compound; symmetry; case; method; remark; result
reaction Al(iPr-amd)(CH3)2* → Al(CH3)2* + iPr-amd* on Al/Cu-terminated η2-CuAl(001) (axes b < c < a); -; iPr-amd: N,N'-diisopropylacetamidinate; r2SCAN+rVV10//rev-vdW-DF2; this method puts whole depositions too far uphill; reaction energy (each species adsorbed separately) -0.52 eV
tetragonal (P42/nmc) HfO2 with Sr on 3.12% of the cation sites, compensating vacancies on 1.56% of the O sites and uncompensated vacancies on 3.12% of the O sites; -; stress-free, one quasi-random Hf31SrO61 cell; GGA-PBEsol; "not checked against measurements; the tetragonal cell is distorted, and is tetragonal only on average"; mean optical permittivity 5.53
the reaction Al(CH3)3* → Al(CH3)2* + CH3* on Al-terminated θ-CuAl2(001) precovered with 2.2 hfac per nm²; -; 1.83 nm² cell, hfac: hexafluoroacetylacetonate; optB88-vdW//rev-vdW-DF2; "this method puts whole depositions too far uphill; the layer rearranges into a lower form than its reference; the surface itself rearranges; the layer has a lower arrangement that the search missed; the search may have missed a lower arrangement of the layer"; reaction energy (each species adsorbed separately) -0.40 eV
palladium silicide; P6̄2m; silver atom occupying a palladium lattice site, lowest-energy inequivalent site, rich limits bounded by the elemental phases or spontaneous vacancy formation, competing compounds not considered; optB86b-vdW on r2SCAN geometries; not checked against measurements; "solution energy (Pd-rich, Ag from bulk Ag) 0.96 eV; solution energy (Si-rich, Ag from bulk Ag) -0.05 eV"
IrAl; Pm-3m; Pt on Al's site; PBEsol on r2SCAN geometries; "not checked against measurements; may not be converged with the cell's size"; solution energy (against bulk Pt and bulk Al) 2.54 eV
a-HfO₂/ML-WSe₂; -; "O atom (bonded to 2 Hf at 1.93 to 1.98 Å with an angle of 109°; 3.0 Å from the defect's centre; 1.2 Å into the amorphous HfO2 from the interface) at an O dangling bond (backed by one Hf) with Cl in place of the O (charge 0; 1.2 Å into the amorphous HfO2 from the interface) in a stack"; PBEsol ΔSCF on HSE06+D3(BJ) geometries; "atoms' shifts narrowly missed their lab check; one small model of the interface"; "core-level O 1s binding-energy shift (relative to the mean line inside the amorphous HfO2 without the defect) -0.87 eV; initial-state part of the O 1s shift (relative to the mean line inside the amorphous HfO2 without the defect) -0.76 eV; final-state (screening) part of the O 1s shift (relative to the mean line inside the amorphous HfO2 without the defect) -0.11 eV"
polar orthorhombic (Pca21) HfO₂ with In on 6.25% of the cation sites and compensating vacancies on 1.56% of the O sites; -; (001) film, 0% biaxial strain, Hf₃₀In₂O₆₃ SQS cell, homogeneous polarization switching with polar and spacer layers interchanged; HSE06 on r2SCAN+rVV10 geometries; -; calculated band gap (at the transition state) 5.2 eV
a-GaZnO (Ga:Zn = 1:5); -; metal with a share of the trapped electrons at an O vacancy (charge 0); LAK on r2SCAN geometries; "such values missed their lab check; a learned potential made the glass"; "size of the quadrupole coupling C_Q of ⁷¹Ga (mean over 17 sites where that is Ga) 18.6 MHz; size of the quadrupole coupling C_Q of ⁷¹Ga (lowest of 17 sites where that is Ga) 9.8 MHz; size of the quadrupole coupling C_Q of ⁷¹Ga (highest of 17 sites where that is Ga) 30.7 MHz; scatter (1σ) of the size of the quadrupole coupling C_Q of ⁷¹Ga (over 17 sites where that is Ga) 5.6 MHz"
near-interfacial V_O defect with one S atom added, a-Al₂O₃ on a-InGaZn₄O₇; -; 0.2 Å deep in a-Al₂O₃, measured from interface 1; HSE; "one site in one model; a nearby site is lower; a lower state of another sort isn't counted; a lower structure may be missing; the passivant doesn't stay bonded at the defect; includes a wider rearrangement of the stack; not checked against measurements"; "binding energy (positive if bound) relative to a free S atom (Fermi level at the VBM of amorphous InGaZn4O7) 8.01 eV; binding energy (positive if bound) relative to a free S atom (Fermi level at mid-gap of amorphous InGaZn4O7) 3.06 eV"
third intermediate of the wet etch of Si₃N₄ by aqueous HF, for cleavage of the Si-N bond of the cluster SiF₃-NHSiH₃; -; "2 further explicit waters, etchant at 1 mol/L, associative path; at this point: adduct"; ωB97M-V/SMD//B3LYP-D4; -; "Si-N Wiberg bond order (bond to the leaving group) 0.43; intrinsic atomic orbital charge on the central Si 1.99 e; intrinsic atomic orbital charge on the leaving N -0.94 e; Si-O Wiberg bond order (new bond) 0.40"
gallium nitride; -; cadmium atom occupying a gallium lattice site next to a calcium atom occupying a gallium lattice site, N↑ − N↓ equivalent to 0 μB at q = 0 and 1 μB at q = -1; HISS; "the spin is unsure; may be a broken-symmetry spin state; such values missed their lab check"; "relaxation energy (charge 0, from the geometry of charge -1) 0.68 eV; Huang Rhys factor (charge 0, from the geometry of charge -1) 18; effective phonon energy (charge 0, along the 0/-1 configuration coordinate) 32 meV; relaxation energy (charge -1, from the geometry of charge 0) 0.76 eV; Huang Rhys factor (charge -1, from the geometry of charge 0) 19; effective phonon energy (charge -1, along the 0/-1 configuration coordinate) 35 meV"
aluminum nitride; -; vacancy on the nitrogen sublattice next to a beryllium atom occupying an aluminum lattice site, N↑ − N↓ equivalent to 0 μB at q = 0 and 1 μB at q = -1; r²SCAN; such barriers missed their lab check, and real ones can be far lower; "classical capture barrier from the configuration-coordinate curves (electron capture at charge 0) 0.04 eV; Marcus capture barrier (electron capture at charge 0) 0.04 eV"
diffusion of oxygen along the Σ5 (210)[001] symmetrical tilt grain boundary in body-centered cubic niobium; -; -; r²SCAN; this method missed its lab check; "migration barrier of the interstitial O (along [001]) 1.09 eV; migration barrier of the interstitial O (along [1-20]) 1.54 eV"
ZrSiO4; I41/amd; F on O's site next to a vacancy of O, in its lowest form at each charge; HSE; not checked against measurements; "lowest principal value of the elastic dipole (positive if it expands the crystal) (charge +3, Fermi level at the valence band top) 2.2 eV; middle principal value of the elastic dipole (positive if it expands the crystal) (charge +3, Fermi level at the valence band top) 4.7 eV; highest principal value of the elastic dipole (positive if it expands the crystal) (charge +3, Fermi level at the valence band top) 15.5 eV"
gallium arsenide; -; vacancy on the gallium sublattice next to a tellurium atom occupying an arsenic lattice site, N↑ − N↓ equivalent to 2 μB at q = 0 and 1 μB at q = -1; HISS; such values missed their lab check; "vertical emission energy if radiative (electron capture at charge 0) 1.02 eV; vertical photoionization energy (electron release from charge -1) 1.46 eV; vertical emission energy if radiative (hole capture at charge -1) 0.25 eV; vertical photoionization energy (hole release from charge 0) 0.69 eV"
clean Si(001)-2×1; -; band of the Si-C stretch of CH3 bonded to Si (one mode per cell) at the reacting site after the step SiH3CH3(g) → SiH2CH3* + H* (at the two atoms of one dimer (bare Si and bare Ge)), 2.4 nm² cell; r2SCAN+rVV10; the product may have lower forms; "harmonic wavenumber 709 cm-1; harmonic wavenumber with D in place of H 631 cm-1"
molybdenum phosphide; P6̄m2; lanthanum diffusion via vacancies, substitutional on the Mo site, paired with a Mo vacancy, chemical potentials limited by the elemental phases or spontaneous vacancy formation, competing compounds neglected; PBEsol on r2SCAN geometries; "the same calculation in r2SCAN missed its lab check; a structure wasn't relaxed in its final electronic state; a saddle isn't fully relaxed; an upper bound; diffusion in real samples may be far faster"; "activation energy of diffusion with equilibrium vacancies (Mo-rich) 6.06 eV; activation energy of diffusion with equilibrium vacancies (P-rich) 4.53 eV"
atomic N adsorbed on bare β-Si3N4(10-10); -; coverage 0.76 per nm²; r2SCAN+rVV10; a bond of the surface opens; "net Bader charge on the adsorbate -1.71 e; vacuum level shift on adsorption -0.25 eV; magnitude of the adsorbate's Hirshfeld spin moment 0.67 μB"
a-GaZnO (Ga:Zn = 5:1); -; "O atom (bonded to 2 Ga and 1 Zn; 3.10 Å from the defect) at an O vacancy with one H 3.9 Å away (charge -1; as H on metal; the missing O was bonded to 2 Ga and 2 Zn; the metals nearest to the vacant site are Ga at 1.4 Å, Ga at 1.7 Å, Ga at 2.1 Å, Ga at 3.0 Å and Ga at 3.6 Å)"; r²SCAN; "not checked against measurements; a learned potential made the glass; metals trap two of the electrons; without the cell's charged background, about 0.2 eV higher per unit of positive charge; with the core hole its sign may differ"; "initial-state O 1s binding-energy shift (relative to its element's mean in the defect-free film) 0.35 eV; initial-state O 1s binding-energy shift (relative to the same atom without the defect) -0.04 eV"
gas-phase dissociative electron attachment e⁻ + SeMe(OtBu) → Se(OtBu) + CH3⁻; -; -; ωB97M-V//ωB97X-D3(BJ); not checked against measurements; thermochemical threshold energy at 0 K 2.44 eV
gas-phase dissociation SiMe3(hfac)⁻ → SiMe2(hfac) + CH3⁻; -; hfac: hexafluoroacetylacetonato; ωB97M-V//ωB97X-D3(BJ); not checked against measurements; dissociation energy at 0 K 3.07 eV
reaction Rh(acac)(cod)* → Rh(acac)* + cod* on Rh(111) precovered with 1.3 acac per nm²; -; 1.57 nm² cell, acac: acetylacetonate, cod: 1,5-cyclooctadiene; rev-vdW-DF2; -; "Rh-C distance in the transition state (breaking bond) 3.07 Å; magnitude of the transition state's imaginary frequency (rigid slab) 87 cm-1; net Bader charge on the adsorbate in the transition state -0.31 e; zero-point correction to the forward barrier -0.06 eV"
GeS₂ (amorphous); -; reaction Ge-S + HCl → Ge-Cl + H-S of one molecule with one Ge-S bond, one typical bond, r = 2.22 Å, θ(Ge–S–Ge) = 106°, nearest neighbors of attacked Ge: 4 S, of leaving S: 2 Ge; transition-state theory on r2SCAN+rVV10; "not checked against measurements; a learned potential made the glass; no tunnelling or back reaction"; log10 of the prefactor in s⁻¹ (including the zero-point term, 900 °C) 12.9
anatase TiO2; I41/amd; Co on Ti's site, charge 0, spin 1/2, about C2v symmetry, nucleus: Ti with 6 O at 1.94 to 1.96 Å, 3.74 Å from the atom with the most spin, mean of 2 alike; r2SCAN on HSE06 geometries; "not checked against measurements; a lower, rearranged state exists"; quadrupole coupling eQVzz/h of ⁴⁷Ti 10.6 MHz
amorphous Ga-Zn oxide (Ga:Zn = 1:2); -; Zn atom (bonded to 4 O at 1.90 to 2.04 Å), defect-free, quenched sample 4; LAK on r2SCAN geometries; "such values missed their lab check; a learned potential made the glass; the sign means little, as η is near 1"; quadrupole coupling C_Q of ⁶⁷Zn 24.5 MHz
the second transition state in the aqueous cleavage of the Si-Ge bond of SiF3-Ge(GeH3)3 (a cluster model of SiGe) by HF; -; "3 further explicit waters, etchant at 1 mol/L, associative path; at this point: Si-Ge breaks"; B3LYP-D4/C-PCM; -; "Si-Ge distance (bond to the leaving group) 3.251 Å; magnitude of the imaginary frequency 67 cm-1"
o-hafnium oxide; Pca2₁; indium atom occupying a hafnium lattice site, charge 0, spin 1/2, about C1 symmetry, nucleus: In with 7 O at 2.07 to 2.47 Å, part of the defect, 2.47 Å from the atom with the most spin; DD-PBE0 on HSE06 geometries; "a lower, rearranged state exists; the electron may be partly the host's own"; "quadrupole coupling eQVzz/h of ¹¹⁵In -152 MHz; net spin on the atom (in its Voronoi cell) 0.000 electrons"
elementary step WO₂Cl₂* → WO₂Cl* + Cl* on the Si termination of tetragonal WSi₂(112) at 12.1 nm⁻² O precoverage; -; supercell area of 1.24 nm²; harmonic transition-state theory on rev-vdW-DF2; "this method missed its lab check on clean surfaces' barriers; the surface itself rearranges; the layer rearranges into a higher form than its reference, and a lower one may exist; an adsorbed state may be short-lived; it may split as it lands; the saddle has no imaginary mode on a rigid slab; may include a further rebuilding of the surface; may be too fast, as any rise to the separated fragments isn't counted"; "log10 of the forward rate constant in s⁻¹ (200 °C) -0.2; log10 of the forward rate constant in s⁻¹ (300 °C) 2.0; log10 of the forward rate constant in s⁻¹ (400 °C) 3.5"
gaseous PH2I; -; name: iodophosphine; binary-encounter-Bethe (BEB) theory on Hartree-Fock orbitals with an ωB97M-V threshold; this method missed its lab check; peak total electron-impact ionization cross section 9.76 Å²
cubic Y2O3; Ia-3; Si on Y's site next to Si on Y's site, charge +2, C1 symmetry, local vibrational mode: the 5th highest of 8; r²SCAN; -; "share of the mode's kinetic energy (on an O 1.69 Å from the defect's Si, the 4th highest in share of 4 such) 0.04; angle of the motion from a ⟨100⟩ direction (for one of the defect's two Si) 20 degrees"
amorphous indium gallium zinc oxide with an atomic ratio of In:Ga:Zn = 10:1:1; -; "In atom (bonded to 6 O; 3.37 Å from the defect) at two interstitial H from a split H2 (charge 0; as one H on metal and a hydroxyl; the metals nearest to either H are In at 1.9 Å, In at 2.0 Å, In at 2.5 Å, In at 2.6 Å and In at 2.7 Å)"; HSE06 on r2SCAN geometries; "such values missed their lab check, which had only other elements; a learned potential made the glass"; quadrupole coupling C_Q of ¹¹⁵In -94 MHz
the gas-phase ligand exchange Ti(CH3)Cl3 + AlH(CH3)2 → TiHCl3 + Al(CH3)3; -; -; ωB97X-D3(BJ); -; "Ti-C distance (reacting bond in the first reactant) 2.01 Å; Ti-C Mayer bond order (reacting bond in the first reactant) 1.20; Hirshfeld charge on the Ti in the first reactant 0.45 e; Al-H distance (reacting bond in the second reactant) 1.59 Å; Al-H Mayer bond order (reacting bond in the second reactant) 0.94; Hirshfeld charge on the Al in the second reactant 0.55 e"